Simulation summary

[r²SCAN] Si vacancy close to the SiO2/strained Si0.75Ge0.25(110) interface (in-plane lattice constant of Si), 0.8 Å into the Si0.75Ge0.25 from interface 2, at a site bonded to 1 O + 3 Si (remark: one site in one model; one charge is only metastable; includes a wider rearrangement of the stack; not converged with the cell's size; the same calculation in HSE06 missed its lab check): Et − Ev (0/-1), Si0.75Ge0.25 = 0.64 eV, Et − Ev (-1/-2), Si0.75Ge0.25 = 1.20 eV